Computed values

amorphous InGaZnO_x (In/Ga/Zn molar ratio 2/3/1), O atom (bonded to 2 In and 1 Ga; 3.89 Å from the defect) at an O vacancy (charge +2; the missing O was bonded to 2 In, 1 Ga and 1 Zn; nearest metals Ga at 1.7 Å, Zn at 2.1 Å, In at 2.4 Å, In at 2.5 Å and In at 3.5 Å) by LAK on r2SCAN geometries (remark: such values missed their lab check; a learned potential made the glass; includes a lasting rearrangement of the glass) -> C_Q(¹⁷O) 4.41 MHz
NbN [P-6m2], Co on N's site by r²SCAN (remark: not checked against measurements) -> Co impurity formation energy, referenced to bulk Co and N$_2$ 7.93 eV
trimethylaluminium on clean InP(110), molecular adsorbate, areal density 0.68 nm⁻² by r2SCAN+rVV10 -> d$_{min}$(Al_ads-P_surf) 2.50 Å, largest Al-C bond length change upon adsorption 0.072 Å
CoSi$_2$(111) (bare, Si-Co-Si termination), F atom (bonded to C; one of 3 alike) of intact adsorbed CF3, adsorbate coverage of 0.91 per nm² by PBEsol ΔSCF on r2SCAN+rVV10 geometries (remark: not checked against measurements; at best metastable, as a reacted form is lower) -> F 1s binding energy plus the adsorbate-free surface's work function minus the 1s binding energy of F bonded to H in gaseous HF -2.75 eV
amorphous In-Ga oxide (In:Ga = 1:5), O atom (bonded to 1 In and 2 Ga at 1.81 to 2.32 Å), defect-free, quenched sample 1 by r2SCAN with semicore states (remark: such values missed their lab check; a learned potential made the glass) -> C_Q(¹⁷O) 5.22 MHz
the aqueous cleavage of the Ge-Sn bond of GeF3-SnH3 (a cluster model of GeSn) by HF, 3 further explicit waters, etchant at 1 mol/L, an alternative to the lowest path found, associative path by r2SCAN-D4/SMD//B3LYP-D4 (remark: this method missed its lab check; rough, as a constrained structure stands in for a saddle) -> Gibbs energy of activation at 25 °C taken as the largest increase from the reactants or any preceding minimum 159.9 kJ mol⁻¹
amorphous HfO2 on amorphous Al2O3, Hf atom (bonded to 6 O at 1.99 to 2.71 Å; 3.6 Å from the defect's centre; 0.7 Å into the amorphous HfO2 from the interface) at an O vacancy (charge +2; 4.1 Å into the amorphous HfO2 from the interface) in a stack by HSE (remark: one small model of the interface) -> q$_{IAO}$(Hf) in the ground state 1.66 e
molybdenite (molybdenum disulfide) [P6$_3$/mmc], O-vacancy pair (O$_{S}$–V$_{S}$), 2H polytype, at the measured lattice, charge 0, atom: S with 3 Mo at 2.40 to 2.43 Å, 3.1 Å from the defect by PBEsol ΔSCF on r2SCAN geometries (remark: such values missed their lab check, which had only other elements) -> S 2p core-level shift (CLS) referenced to the ideal bulk crystal 0.01 eV
monoclinic zirconia, C-Mg pair (C$_{O}$–Mg$_{Zr}$), charge +2, on the O site with 3 Zr at 2.05 to 2.16 Å, atom: Mg with 6 O at 1.96 to 2.45 Å and 1 C at 2.35 Å, part of the defect by PBEsol ΔSCF on r2SCAN geometries (remark: such values missed their lab check, which had only other elements; the frozen core may make Mg's shifts 10 to 20% too large) -> Mg 2p BE shift referenced to the magnesium-on-zirconium defect with charge -2 0.89 eV
SiHBr* → SiH* + Br* on the Si-terminated TaSi$_2$(10$\bar{1}$2) surface by harmonic transition-state theory on optB88-vdW//rev-vdW-DF2 (remark: the same calculation in rev-vdW-DF2 missed its lab check on barriers) -> log10 of the reverse rate coefficient in s⁻¹ per surface site at 300 °C, for unit coverages of the reacting species 5.2
4-formula-unit SrTiO$_3$ perovskite supercell with 3 Ba substituted for Sr, lowest arrangement found, (001) film at +1% biaxial strain, space group Pmm2, pseudocubic axes a ≤ b by r2SCAN+rVV10 (remark: not checked against measurements; for one orientation of the dopants) -> cell parameter a 4.018 Å, lattice parameter b 4.018 Å, unit cell parameter c 3.930 Å, volume per f.u. 63.44 Å3, mean metal–anion–metal bridging angle between octahedra 172.5 °
a-Si$_3$N$_4$ with an areal density of 4.3 per nm² for NH$_2$ and 4.3 per nm² for NH, reaction N-H* + Hf(NMe2)4 → N-Hf(NMe2)3* + HNMe2 (Hf(NMe2)4 = tetrakis(dimethylamido)hafnium) at a full inhibitor layer of butanal (bound by butanal → C4H8O*; 0.9 per nm²), 10 Pa gas pressure, 1.16 nm² cell by transition-state theory on r2SCAN+rVV10 (remark: not checked against measurements; its edge-sharing tetrahedra may be unusually reactive; one patch of a glass that a learned potential made; the slab has a lower form; with estimated vibrations) -> lg(r$_{net}$ / s⁻¹) per site, competing pathways excluded, T = 150 °C 3.2, lg(r$_{net}$ / s⁻¹) per site, competing pathways excluded, T = 250 °C 1.2, lg(r$_{net}$ / s⁻¹) per site, competing pathways excluded, T = 350 °C -0.1
gas-phase reaction GaH2(NH2) → GaH2 + NH2 by r2SCAN-D4//PBE0-D3(BJ) (remark: not checked against measurements) -> bond-breaking enthalpy at 298 K 375.4 kJ mol⁻¹
SiHCl$_2$(ads) → SiCl$_2$(ads) + H(ads) on NiSi(111) with mixed Ni/Si termination by harmonic transition-state theory on r2SCAN+rVV10//rev-vdW-DF2 (remark: the same calculation in rev-vdW-DF2 missed its lab check on barriers) -> decadic logarithm of the forward rate coefficient in s⁻¹ at 200 °C 9.8, decadic logarithm of the forward rate coefficient in s⁻¹ at 300 °C 10.3, decadic logarithm of the forward rate coefficient in s⁻¹ at 400 °C 10.6, log10 of the reverse rate coefficient in s⁻¹ per surface site at 300 °C, for unit coverages of the reacting species 4.7
I-atom loss on electron ionization of gaseous CBr$_3$I (products: CBr$_3$⁺ + I + 2 e⁻) by PBE0-D3(BJ)//ωB97X-D3(BJ) -> 0 K thermochemical threshold energy 9.38 eV
HfZrO4 [Pc], interstitial H next to interstitial H, polar orthorhombic phase, Hf and Zr in alternate (001) planes, charge -2, atom: O with 2 Hf at 2.05 to 2.44 Å, 2 Zr at 2.09 to 2.33 Å and 2 O at 2.45 to 2.50 Å, 2.2 Å from the defect by r2SCAN ΔSCF (remark: such values missed their lab check) -> oxygen 1s core-electron binding energy minus its value at the same site in the defect-free lattice -0.48 eV, O 1s core-level shift with respect to the site-averaged pristine bulk value -0.70 eV, initial-state contribution to the O 1s core-level shift relative to the same site in the perfect crystal -0.41 eV, ΔE$_B$(O 1s) due to final-state effects (vs. the same site in the pristine host) -0.07 eV
ZrCl4 adsorbed on bare Si(100), with buckled dimers (p(2×2)), coverage 0.85 per nm², intact by r2SCAN+rVV10 (remark: partly dissociated, with a bond stretched by over 18%; at best metastable, as a reacted form is lower in r2SCAN+rVV10) -> d$_{min}$(Zr_ads-Si_surf) 2.74 Å, d$_{min}$(Cl_ads-Si_surf) 2.17 Å, largest Zr-Cl bond length change upon adsorption 0.457 Å
4H-silicon carbide, Al interstitial (Al$_{i}$), 4H polytype, +3 charge state, free-carrier scattering neglected, directionally averaged by PBEsol (partly with r2SCAN force constants) + T-matrix and Boltzmann transport (remark: the same calculation in r2SCAN missed its lab check on dopants that give free carriers; the defect's scattering is probably a little low) -> critical defect concentration for a 10% drop in κ$_L$ at 300 K 9e+18 cm⁻³, critical defect concentration for a 50% drop in κ$_L$ at 300 K 1.8e+20 cm⁻³
SiF$_4$ on clean Ir(111), molecular adsorbate, areal density 0.98 nm⁻² by r2SCAN+rVV10 -> surface deformation energy 0.00 eV, adsorbate preparation energy 0.00 eV, adsorbate-slab interaction energy, excluding deformation energies -0.35 eV, nonlocal dispersion component of E$_{ads}$ -0.25 eV, change in zero-point vibrational energy on adsorption 0.01 eV, highest adsorbate harmonic frequency 1021 1/cm
a single Mo adatom on Cu(100) under 1.5% of biaxial compression by r2SCAN+rVV10 (remark: not checked against measurements) -> activation energy for adatom hopping along the easiest direction 0.398 eV
clean α-Al$_2$O$_3$(0001), ligand transfer O* + COCl2 → O-COCl* + Cl*, which hands Cl to a top Al atom (originally bonded to 3 O), lateral cell area of 1.37 nm² by transition-state theory on r2SCAN+rVV10 (remark: not checked against measurements; the barrier may be largely the molecule's release from another site) -> log10 r (r in s⁻¹ per free site) from the gas phase at 1 Torr, 150 °C 3.9, log10 r (r in s⁻¹ per free site) from the gas phase at 1 Torr, 250 °C 3.4, log10 r (r in s⁻¹ per free site) from the gas phase at 1 Torr, 350 °C 3.0, log10(k/s⁻¹) from the adsorbed state at 150 °C 4.7, log10(k/s⁻¹) from the adsorbed state at 250 °C 6.2, log10(k/s⁻¹) from the adsorbed state at 350 °C 7.2
reaction SiClCH3* → SiCH3* + Cl* on Si-terminated ZrSi2(021) (axes c < a < b) by rev-vdW-DF2 (remark: this method missed its lab check) -> E$_a$ from the adsorbed reactant 0.31 eV
bcc molybdenum (111) surface beneath a thin SiO$_2$ film quenched from the melt, 39 atoms/nm² layer, averaged over 2 samples, 155 Å² surface cell by LAK + Boltzmann transport (remark: the same calculation in r2SCAN missed its lab check; a learned potential made the layer) -> 1 - p (0 for a specular surface) 0.873, (ρ − ρ$_{bulk}$)·d per surface of a thick film 10.38 μΩ cm nm
C14 HfAl$_2$ [P6$_3$/mmc] by rev-vdW-DF2 -> volume per atom 17.1 Å³ per atom
HCl_ad on the mixed Co–Si termination of CoSi(100) already covered by Si adatoms at an areal density of 16.2 nm⁻², simulation cell of 1.17 nm² in the surface plane by rev-vdW-DF2 (remark: the surface itself rearranges; the layer rearranges into a lower form than its reference; the layer is metastable) -> d(Cl–H) in the adsorbate 1.33 Å
diamond(100) slab with O surface coverage of 4.0 atoms per square nanometre, built from the bare (2×1) surface with symmetric dimers, lateral cell area of 1.01 nm² by r2SCAN+rVV10 (remark: a rebuilt layer, which a real surface needn't reach; its electronic state is in doubt; r2SCAN+rVV10's magnetism here may be an artefact) -> average Bader charge, before surface modification, on surface C atoms that receive 1 added O 0.00 e, Q$_{Bader}$ (mean, after modification) of surface C bonded to 1 added O 0.63 e, average initial length of the C–C back bonds left unbroken by the modification, for surface C atoms that bond to 1 added O 1.518 Å, average length of the unbroken C–C back bonds after surface modification, for surface C atoms with 1 added O attached 1.536 Å
a-InGaO (In:Ga = 1:1), In atom (bonded to 6 O at 2.03 to 2.31 Å), undefected host, quenched structure no. 3 by r²SCAN (remark: such values missed their lab check, which had only other elements; a learned potential made the glass) -> C_Q (e²qQ/h) of ¹¹⁵In -235 MHz, electric field gradient asymmetry parameter 0.39
beta-gallium oxide, Li at the Ga position (Li$_{Ga}$), 4-fold O-coordinated Ga site, mean distance 1.84 Å, total magnetic moment 2 μB for q = 0 and 1 μB for q = -1 by HISS -> generalised configuration coordinate offset ΔQ between the 0 and -1 charge states 2.45 amu^½ Å, maximum atomic displacement between charge states 0 and -1 0.18 Å
gas-phase dissociative electron attachment e⁻ + Mo(allyl)3 → Mo(allyl)2 + allyl⁻ by PBE0-D3(BJ)//ωB97X-D3(BJ) (remark: not checked against measurements; a ground state's spin is unsure) -> 0 K thermochemical threshold energy 2.12 eV
gas-phase reaction Cd(OH)2 → Cd(OH) + OH by CCSD(T)//PBE0-D3(BJ) (remark: not checked against measurements) -> bond-breaking enthalpy at 298 K 342.6 kJ mol⁻¹
gas-phase dissociative ionization e⁻ + CoCp(CO) → Co(CO)⁺ + Cp + 2 e⁻ by CCSD(T)//ωB97X-D3(BJ) (remark: not checked against measurements; a large triples correction) -> 0 K thermochemical threshold energy 11.13 eV
wurtzite aluminum nitride, H-N pair (H$_{i}$–N$_{i}$), charge -1, spin 1/2, about Cs symmetry, nucleus: Al with 5 N at 1.93 to 2.00 Å, 1.93 Å from the atom with the most spin by HSE (remark: this charge is never the stable one) -> quadrupole coupling constant C$_Q$(²⁷Al) -3.48 MHz, asymmetry parameter η 0.55, Voronoi spin population of the atom 0.015 electrons, integrated p spin density inside the atomic PAW sphere 0.007 electrons, integrated d spin density inside the atomic PAW sphere 0.009 electrons